DFT results

Rb2HfBr6 [Fm-3m] / DFT-PBEsol / formation energy: -1.79 eV per atom
Li2Ba2PAs [P-6m2, #187] / PET-OMat-S+D3(BJ) (machine-learned potential) / formation energy: -0.98 eV per atom
RbLi2Sb [R-3m, #166] / DFT-PBEsol / formation energy: -0.56 eV per atom
Cu2HgSnS2Se2 [C2, #5] / SevenNet-l3i5 (machine-learned potential) / formation energy: -0.29 eV per atom
Mg2SnPbPAs3 [P1, #1] / DFT-HSE06 / formation energy: -0.31 eV per atom
Ti3InB [Pm-3m, #221] / DFT-HSE06 / formation energy: -0.49 eV per atom
GaIn2BP4 [Amm2, #38] / DFT-PBEsol / formation energy: -0.07 eV per atom
CsSrIrH6 [F-43m, #216] / DFT (LDA) / formation energy: -0.69 eV per atom
InCu2Ga3O6 [C2/m] / DFT-r2SCAN / formation energy: -1.46 eV per atom
YNiNS [R-3m, #166] / DFT-r2SCAN (remark: doubtful: it includes the strain energy of another functional's geometry) / formation energy: -0.83 eV per atom
CaAg5Ga [I-4m2] / LAK / formation energy: -0.08 eV per atom
Ga4Al3P7 [R3m, #160] / PET-OMAD-S (machine-learned potential) / formation energy: -0.47 eV per atom
InGa4N2As3 [R3m, #160] / DFT-HSE06 (remark: doubtful: it includes the strain energy of another functional's geometry) / formation energy: -0.03 eV per atom
EuMnCoP2 [I-4m2, #119] / PET-OMat-S (machine-learned potential) / formation energy: -0.94 eV per atom
Ba2Cu [Amm2, #38] / DFT-HSE06 (remark: doubtful: it includes the strain energy of another functional's geometry) / formation energy: 0.06 eV per atom
Y4VP2Se [P2/m, #10] / AM05 (remark: doubtful: it includes the strain energy of another functional's geometry) / formation energy: -0.95 eV per atom
ZrTiPd [P4/nmm, #129] / rSCAN (remark: doubtful: it includes the strain energy of another functional's geometry) / formation energy: -0.47 eV per atom
Y3Sc3PtSi2 [P-62m, #189] / PET-MAD-S 1.6 (machine-learned potential) / formation energy: -0.83 eV per atom
TiZr3SSe7 [P3m1, #156] / r²SCAN+D3(BJ) / formation energy: -1.53 eV per atom
HfZrZnIn [P4mm, #99] / DFT-r2SCAN / formation energy: -0.28 eV per atom
NaLi3Sr2Se4 [Cm, #8] / DFT-r2SCAN / formation energy: -1.75 eV per atom
PbSn3S4 [Cmmm, #65] / vdW-DF3-opt2 / formation energy: -0.60 eV per atom
VW2N3 [P-62c, #190] / DFT-r2SCAN / formation energy: -0.66 eV per atom
CsRbCaCl2Br2 [I4mm, #107] / PET-MAD-S 1.6 (machine-learned potential) / formation energy: -2.42 eV per atom